First-principles data

DFT-PBEsol predicts that RbZn4As3 [P4/mmm] (+1% biaxial strain in the (001) plane) (remark: doubtful: differences from other cells or methods may come from unequal k-meshes, smearings or other settings) has a frequency of the lowest Γ-point optical mode (negative values denote imaginary frequencies) of 10.64 cm^-1. PET-OMat-S (machine-learned potential) gives Ni<sub>2</sub>PtCoSi<sub>4</sub> [I4mm, no. 107] a frequency of the lowest Γ-point optical mode (negative values denote imaginary frequencies) of 80.00 cm^-1. DFT-HSE06 predicts that BeMg<sub>5</sub>SSe<sub>5</sub> [R3, no. 146] has a frequency of the lowest Γ-point optical mode (negative values denote imaginary frequencies) of 66.12 cm^-1. rev-vdW-DF2 gives selenium hexafluoride (SeF<sub>6</sub>) [Im-3m, no. 229] (at 6 gigapascals) a frequency of the lowest Γ-point optical mode (negative values denote imaginary frequencies) of -111.5 cm^-1. DFT-PBEsol gives AuLi<sub>3</sub>I<sub>4</sub> [Amm2, no. 38] a frequency of the lowest Γ-point optical mode (negative values denote imaginary frequencies) of 14.41 cm^-1, a ⟨ε<sub>∞</sub>⟩ of 4.328 and a long-wavelength refractive index n<sub>∞</sub> averaged over polarisation directions of 2.080. PET-OMat-S (machine-learned potential) predicts that MnAsSiO [Pmma, no. 51] (remark: not the ground state; doubtful: it relaxed to a cell whose proportions differ from the given one's by over 8%) has a frequency of the lowest Γ-point optical mode (negative values denote imaginary frequencies) of -185.3 cm^-1. rev-vdW-DF2 gives cinnabar-type mercury selenide [P3<sub>2</sub>21, no. 154] a frequency of the lowest Γ-point optical mode (negative values denote imaginary frequencies) of 28.83 cm^-1. Stillinger-Weber (force field) predicts that Hg<sub>2</sub>Cd<sub>3</sub>S<sub>5</sub> [Imm2, no. 44] has a frequency of the lowest Γ-point optical mode (negative values denote imaginary frequencies) of 59.32 cm^-1.